Calculated properties

Calculations on LaAg3P2S8 (C2/c) with DFT (r2SCAN) yield a mean on site force constant (Ag) of 41 N/m, a mean on site force constant (La) of 119 N/m, a mean on site force constant (P) of 357 N/m and a mean on site force constant (S) of 144 N/m.

Calculations on GeB3 (Imma, No. 74) with DFT (r2SCAN) yield a mean on site force constant (Ge) of 224 N/m and a mean on site force constant (B) of 340 N/m.

Calculations on Sr6YFe(BO3)6 (R-3) with r2SCAN+U yield a mean on site force constant (Sr) of 115 N/m, a mean on site force constant (Y) of 238 N/m, a mean on site force constant (Fe) of 257 N/m, a mean on site force constant (B) of 617 N/m and a mean on site force constant (O) of 299 N/m.

With DFT (r2SCAN), we obtain for PdNiSi2 (P2_1/m, No. 11) a mean on site force constant (Ni) of 146 N/m, a mean on site force constant (Pd) of 165 N/m and a mean on site force constant (Si) of 152 N/m.

With DFT (r2SCAN), we obtain for K2Ca(SO4)2·H2O (P2_1/m, No. 11) a mean on site force constant (K) of 39 N/m, a mean on site force constant (Ca) of 114 N/m, a mean on site force constant (H) of 265 N/m, a mean on site force constant (S) of 1248 N/m and a mean on site force constant (O) of 377 N/m.

Calculations on CoCuF7 (Imma, No. 74) with r2SCAN+U yield a mean on site force constant (Cu) of 379 N/m, a mean on site force constant (Co) of 543 N/m and a mean on site force constant (F) of 147 N/m.

With DFT (r2SCAN), we obtain for BaNi2Ge (Pmmn) a mean on site force constant (Ba) of 50 N/m, a mean on site force constant (Ni) of 118 N/m and a mean on site force constant (Ge) of 143 N/m.

With r2SCAN+U, we obtain for Co4Sr3BaO12 (P1, No. 1) a mean on site force constant (Ba) of 112 N/m, a mean on site force constant (Sr) of 80 N/m, a mean on site force constant (Co) of 545 N/m and a mean on site force constant (O) of 193 N/m.

Calculations on NaH4PO8S (P2_1, No. 4) with r2SCAN+rVV10 yield a mean on site force constant (Na) of 50 N/m, a mean on site force constant (H) of 206 N/m, a mean on site force constant (P) of 1071 N/m, a mean on site force constant (S) of 1289 N/m and a mean on site force constant (O) of 431 N/m.

Calculations on NiYB4 (I4/mmm, No. 139) with DFT (r2SCAN) yield a mean on site force constant (Y) of 140 N/m, a mean on site force constant (Ni) of 229 N/m and a mean on site force constant (B) of 284 N/m.

With r2SCAN+U, we obtain for ZnCoTiP3O12 (R3c, No. 161) a mean on site force constant (Zn) of 94 N/m, a mean on site force constant (Co) of 264 N/m, a mean on site force constant (Ti) of 404 N/m, a mean on site force constant (P) of 954 N/m and a mean on site force constant (O) of 342 N/m.

Calculations on Cd3PrP3 (P6_3/mmc, No. 194) with DFT (r2SCAN) yield a mean on site force constant (Pr) of 92 N/m, a mean on site force constant (Cd) of 79 N/m and a mean on site force constant (P) of 124 N/m.

With r2SCAN+rVV10, we obtain for ErTlSe2 (R-3m, No. 166) a mean on site force constant (Tl) of 26 N/m, a mean on site force constant (Er) of 118 N/m and a mean on site force constant (Se) of 87 N/m.

With DFT (r2SCAN), we obtain for Ba2Cu(BO3)2 (C2/m) a mean on site force constant (Ba) of 106 N/m, a mean on site force constant (Cu) of 230 N/m, a mean on site force constant (B) of 592 N/m and a mean on site force constant (O) of 288 N/m.

With r2SCAN+rVV10, we obtain for Sr5OSe4 (I4, No. 79) a mean on site force constant (Sr) of 85 N/m, a mean on site force constant (O) of 54 N/m and a mean on site force constant (Se) of 84 N/m.

With DFT (r2SCAN), we obtain for SrGeOS (Pbcm) a mean on site force constant (Sr) of 94 N/m, a mean on site force constant (Ge) of 201 N/m, a mean on site force constant (O) of 156 N/m and a mean on site force constant (S) of 100 N/m.

Calculations on Li4NCl (R-3m) with DFT (r2SCAN) yield a mean on site force constant (Li) of 70 N/m, a mean on site force constant (N) of 155 N/m and a mean on site force constant (Cl) of 49 N/m.

Calculations on Ta2O5 (Pbam) with DFT (r2SCAN) yield a mean on site force constant (Ta) of 671 N/m and a mean on site force constant (O) of 261 N/m.

With r2SCAN+U, we obtain for PtCoF6 (R-3, No. 148) a mean on site force constant (Co) of 198 N/m, a mean on site force constant (Pt) of 821 N/m and a mean on site force constant (F) of 161 N/m.

With DFT (r2SCAN), we obtain for LiZn(CO3)(OH) (Pmn2_1, No. 31) a mean on site force constant (Li) of 75 N/m, a mean on site force constant (Zn) of 188 N/m, a mean on site force constant (H) of 260 N/m, a mean on site force constant (C) of 910 N/m and a mean on site force constant (O) of 402 N/m.

With r2SCAN+U, we obtain for RhGaCoO4 (P4_122, No. 91) a mean on site force constant (Co) of 177 N/m, a mean on site force constant (Ga) of 271 N/m, a mean on site force constant (Rh) of 551 N/m and a mean on site force constant (O) of 240 N/m.

With DFT (r2SCAN), we obtain for YScO2Te (P21/m) a mean on site force constant (Y) of 199 N/m, a mean on site force constant (Sc) of 204 N/m, a mean on site force constant (O) of 185 N/m and a mean on site force constant (Te) of 84 N/m.

With DFT (r2SCAN), we obtain for ScBi3O6 (R-3, No. 148) a mean on site force constant (Bi) of 202 N/m, a mean on site force constant (Sc) of 217 N/m and a mean on site force constant (O) of 128 N/m.

Calculations on B2S2O9 (C2, No. 5) with r2SCAN+rVV10 yield a mean on site force constant (B) of 488 N/m, a mean on site force constant (S) of 1279 N/m and a mean on site force constant (O) of 439 N/m.